rev-vdW-DF2 run on ordered Sn0.4Ge0.6Te (space group #12), under biaxial strain of +1.5% in the (001) plane, other dimensions fixed finished: theoretical lowest direct band-gap energy E_dir = 0.442 eV
PBEsol run on HfTiO4 (space group Pc), -1.5% biaxial strain in the (010) plane finished: theoretical lowest direct band-gap energy E_dir = 3.501 eV
HSE06 run on ZnTe, sheet finished: theoretical lowest direct band-gap energy E_dir = 1.855 eV
HSE06@PBE run on In4N3Cl3 (space group #8), +1% isotropic strain within the (001) plane (remark: doubtful: the step to a band edge, which was taken from another method's bands, may not hold here) finished: theoretical lowest direct band-gap energy E_dir = 0.452 eV
HSE06@PBE run on Pb3HfZr2O9 (space group #156) finished: theoretical lowest direct band-gap energy E_dir = 4.097 eV
PBE0@PBE run on MgO (space group Fm-3m), +2.4% biaxial strain in the (001) plane finished: theoretical lowest direct band-gap energy E_dir = 6.538 eV; vs experiment: unstrained MgO (rock-salt, Fm-3m): band gap = 7.8 eV (approximate)
TPSS run on Pb2TiSnO6 (space group Pmm2), on the lattice of Pb2ZrSnO6 finished: theoretical lowest direct band-gap energy E_dir = 2.075 eV
HSE06 run on ordered AlSb0.2As0.8 (space group #160) finished: theoretical lowest direct band-gap energy E_dir = 1.572 eV
GW (G₀W₀@PBE) run on orthorhombic BaTiO3, under biaxial strain of +1.5% in the (010) plane, other dimensions fixed finished: theoretical lowest direct band-gap energy E_dir = 4.059 eV; vs experiment: unstrained BaTiO3 (tetragonal, P4mm): smallest direct gap = 3.05 eV (single crystal, 298 K, from k^2 extrapolation, optical absorption edge)
HSE06@PBE run on ordered GaTe0.25Se0.5S0.25, 2D sheet finished: theoretical lowest direct band-gap energy E_dir = 2.231 eV
HSEsol run on CuInNF (space group #156) (remark: doubtful: the step to a band edge, which was taken from another method's bands, may not hold here) finished: theoretical lowest direct band-gap energy E_dir = 1.263 eV
HSE06@PBE run on CuPt-ordered InP0.5As0.5 (space group #160) finished: theoretical lowest direct band-gap energy E_dir = 0.729 eV